According to DFT-r2SCAN, rhombohedral SrSn3 [R-3m] has a transport spin polarisation Pt (negative for minority spin) of 0.0 %, a minimum plasma frequency over all directions of 3.26 eV, a largest principal value of the plasma frequency tensor of 3.53 eV, a ρλ of 27.5 10⁻¹⁶ Ω m², a resistivity–mean free path product along the most favorable axis of 25.3 10⁻¹⁶ Ω m² and a ρ × λ (worst-case axis) of 28.8 10⁻¹⁶ Ω m².
At the DFT-r2SCAN level, tetragonal YNi2Si2 [I4/mmm] shows a transport spin polarisation Pt (negative for minority spin) of 0.0 %.
According to DFT-r2SCAN, orthorhombic CaTi3Bi4 [Fmmm] has a transport spin polarisation Pt (negative for minority spin) of 0.0 %, a minimum plasma frequency over all directions of 0.56 eV, a largest principal value of the plasma frequency tensor of 2.96 eV, a ρλ of 34.5 10⁻¹⁶ Ω m², a resistivity–mean free path product along the most favorable axis of 23.3 10⁻¹⁶ Ω m² and a ρ × λ (worst-case axis) of 589.7 10⁻¹⁶ Ω m².
According to DFT-PBE, hexagonal YCo3Ge2 [P6/mmm] has a transport spin polarisation Pt (negative for minority spin) of 0.0 %.
According to r²SCAN+rVV10, tetragonal CaTl3O [P4/mmm] has a transport spin polarisation Pt (negative for minority spin) of 0.0 %, an rms electron velocity at the Fermi level of 11.21 10⁵ m/s, a minimum plasma frequency over all directions of 0.46 eV, a ρλ of 14.4 10⁻¹⁶ Ω m², a resistivity–mean free path product along the most favorable axis of 9.6 10⁻¹⁶ Ω m² and a largest principal value of the plasma frequency tensor of 7.81 eV.
At the DFT-r2SCAN level, tetragonal Hg16Pb7Se5 [P4/mmm] shows a transport spin polarisation Pt (negative for minority spin) of 0.0 %, a minimum plasma frequency over all directions of 2.11 eV, a largest principal value of the plasma frequency tensor of 4.71 eV, a ρλ of 25.3 10⁻¹⁶ Ω m², a resistivity–mean free path product along the most favorable axis of 19.3 10⁻¹⁶ Ω m² and a ρ × λ (worst-case axis) of 67.1 10⁻¹⁶ Ω m².
At the r²SCAN+rVV10 level, orthorhombic CaAuZn [Pnma] shows a transport spin polarisation Pt (negative for minority spin) of 0.0 %, an rms electron velocity at the Fermi level of 6.16 10⁵ m/s, a minimum plasma frequency over all directions of 4.28 eV, a ρλ of 13.1 10⁻¹⁶ Ω m², a resistivity–mean free path product along the most favorable axis of 10.2 10⁻¹⁶ Ω m² and a ρ × λ (worst-case axis) of 18.1 10⁻¹⁶ Ω m².
At the DFT-r2SCAN level, hexagonal Zr2Rh [P6222] shows a transport spin polarisation Pt (negative for minority spin) of 0.0 %, a minimum plasma frequency over all directions of 1.74 eV, a largest principal value of the plasma frequency tensor of 1.77 eV, a ρλ of 27.5 10⁻¹⁶ Ω m², a resistivity–mean free path product along the most favorable axis of 26.9 10⁻¹⁶ Ω m² and a ρ × λ (worst-case axis) of 27.8 10⁻¹⁶ Ω m².
According to r²SCAN+rVV10, hexagonal In2MoS2 [P-6m2] has a transport spin polarisation Pt (negative for minority spin) of 0.0 %, an rms electron velocity at the Fermi level of 10.10 10⁵ m/s, a minimum plasma frequency over all directions of 0.49 eV, a ρλ of 22.8 10⁻¹⁶ Ω m², a resistivity–mean free path product along the most favorable axis of 15.3 10⁻¹⁶ Ω m² and a ρ × λ (worst-case axis) of 799.6 10⁻¹⁶ Ω m².
According to DFT-r2SCAN, rhombohedral Y3Ir2 [R-3] has a transport spin polarisation Pt (negative for minority spin) of 0.0 %, a minimum plasma frequency over all directions of 1.73 eV, a largest principal value of the plasma frequency tensor of 2.21 eV, a ρλ of 33.5 10⁻¹⁶ Ω m², a resistivity–mean free path product along the most favorable axis of 29.3 10⁻¹⁶ Ω m² and a ρ × λ (worst-case axis) of 46.8 10⁻¹⁶ Ω m².
According to DFT-r2SCAN, Nb11Pt5 [I-42m] has a transport spin polarisation Pt (negative for minority spin) of 0.0 %, a minimum plasma frequency over all directions of 1.92 eV, a largest principal value of the plasma frequency tensor of 2.26 eV, a ρλ of 20.0 10⁻¹⁶ Ω m², a resistivity–mean free path product along the most favorable axis of 18.9 10⁻¹⁶ Ω m² and a ρ × λ (worst-case axis) of 22.4 10⁻¹⁶ Ω m².
At the r²SCAN+rVV10 level, tetragonal TaWTe [P4/nmm] shows a transport spin polarisation Pt (negative for minority spin) of 0.0 %, an rms electron velocity at the Fermi level of 5.08 10⁵ m/s, a minimum plasma frequency over all directions of 1.38 eV, a ρλ of 18.1 10⁻¹⁶ Ω m², a resistivity–mean free path product along the most favorable axis of 12.8 10⁻¹⁶ Ω m² and a ρ × λ (worst-case axis) of 103.6 10⁻¹⁶ Ω m².
At the DFT-r2SCAN level, orthorhombic YRuSi [Pnma] shows a transport spin polarisation Pt (negative for minority spin) of 0.0 %, a minimum plasma frequency over all directions of 2.03 eV, a largest principal value of the plasma frequency tensor of 3.70 eV, a ρλ of 16.8 10⁻¹⁶ Ω m², a resistivity–mean free path product along the most favorable axis of 11.6 10⁻¹⁶ Ω m² and a ρ × λ (worst-case axis) of 30.4 10⁻¹⁶ Ω m².
According to r²SCAN+rVV10, Li4Ir2PdPt2 [R-3m] has a transport spin polarisation Pt (negative for minority spin) of 0.0 %, an rms electron velocity at the Fermi level of 5.90 10⁵ m/s, a minimum plasma frequency over all directions of 0.88 eV, a ρλ of 9.0 10⁻¹⁶ Ω m², a resistivity–mean free path product along the most favorable axis of 6.0 10⁻¹⁶ Ω m² and a ρ × λ (worst-case axis) of 332.0 10⁻¹⁶ Ω m².
According to r²SCAN+rVV10, orthorhombic YRh3Si2 [Cccm] has a transport spin polarisation Pt (negative for minority spin) of 0.0 %, an rms electron velocity at the Fermi level of 5.11 10⁵ m/s, a minimum plasma frequency over all directions of 2.22 eV, a ρλ of 29.6 10⁻¹⁶ Ω m², a resistivity–mean free path product along the most favorable axis of 18.1 10⁻¹⁶ Ω m² and a ρ × λ (worst-case axis) of 45.8 10⁻¹⁶ Ω m².
At the DFT-r2SCAN level, L21 ScPd2Ga shows a transport spin polarisation Pt (negative for minority spin) of 0.0 %, a minimum plasma frequency over all directions of 6.01 eV, a largest principal value of the plasma frequency tensor of 6.01 eV, a ρλ of 9.5 10⁻¹⁶ Ω m², a resistivity–mean free path product along the most favorable axis of 9.5 10⁻¹⁶ Ω m² and a ρ × λ (worst-case axis) of 9.5 10⁻¹⁶ Ω m².
At the DFT-r2SCAN level, SrHgSi [P63/mmc] shows a transport spin polarisation Pt (negative for minority spin) of 0.0 %.
According to DFT-r2SCAN, tetragonal LuNiIrB2 [I-4m2] has a transport spin polarisation Pt (negative for minority spin) of 0.0 %, a minimum plasma frequency over all directions of 4.90 eV, a largest principal value of the plasma frequency tensor of 6.52 eV, a ρλ of 11.2 10⁻¹⁶ Ω m², a resistivity–mean free path product along the most favorable axis of 7.9 10⁻¹⁶ Ω m² and a ρ × λ (worst-case axis) of 14.2 10⁻¹⁶ Ω m².
At the r²SCAN+rVV10 level, hexagonal Pr2Rh3Ir3B4 [P6/mmm] shows a transport spin polarisation Pt (negative for minority spin) of 0.0 %, an rms electron velocity at the Fermi level of 4.83 10⁵ m/s, a minimum plasma frequency over all directions of 2.82 eV, a ρλ of 13.2 10⁻¹⁶ Ω m², a resistivity–mean free path product along the most favorable axis of 6.3 10⁻¹⁶ Ω m² and a ρ × λ (worst-case axis) of 28.8 10⁻¹⁶ Ω m².
According to DFT-PBEsol, hexagonal Rh3InPb2 [P-6m2] has a transport spin polarisation Pt (negative for minority spin) of 0.0 % and a largest minus smallest principal plasma frequency of 4.16 eV.
At the r²SCAN+rVV10 level, tetragonal Ag2GaAl2 [I4/mmm] shows a transport spin polarisation Pt (negative for minority spin) of 0.0 %, an rms electron velocity at the Fermi level of 12.46 10⁵ m/s, a minimum plasma frequency over all directions of 7.40 eV, a ρλ of 8.0 10⁻¹⁶ Ω m², a resistivity–mean free path product along the most favorable axis of 7.0 10⁻¹⁶ Ω m² and a ρ × λ (worst-case axis) of 11.2 10⁻¹⁶ Ω m².
According to DFT-r2SCAN, CaPaP2 [R-3m] has a transport spin polarisation Pt (negative for minority spin) of 0.0 %, a minimum plasma frequency over all directions of 1.40 eV, a largest principal value of the plasma frequency tensor of 1.52 eV, a ρλ of 50.1 10⁻¹⁶ Ω m², a resistivity–mean free path product along the most favorable axis of 48.9 10⁻¹⁶ Ω m² and a ρ × λ (worst-case axis) of 52.7 10⁻¹⁶ Ω m².
According to r²SCAN+rVV10, trigonal CsLa2GeCl2 [P-3m1] has a transport spin polarisation Pt (negative for minority spin) of 0.0 %, an rms electron velocity at the Fermi level of 5.75 10⁵ m/s, a minimum plasma frequency over all directions of 0.91 eV, a ρλ of 38.3 10⁻¹⁶ Ω m², a resistivity–mean free path product along the most favorable axis of 26.5 10⁻¹⁶ Ω m² and a ρ × λ (worst-case axis) of 330.4 10⁻¹⁶ Ω m².
According to r²SCAN+rVV10, Sc4CI5 [C2/m] has a transport spin polarisation Pt (negative for minority spin) of 0.0 %, an rms electron velocity at the Fermi level of 2.17 10⁵ m/s, a minimum plasma frequency over all directions of 0.31 eV, a ρλ of 52.3 10⁻¹⁶ Ω m², a resistivity–mean free path product along the most favorable axis of 23.0 10⁻¹⁶ Ω m² and a ρ × λ (worst-case axis) of 585.8 10⁻¹⁶ Ω m².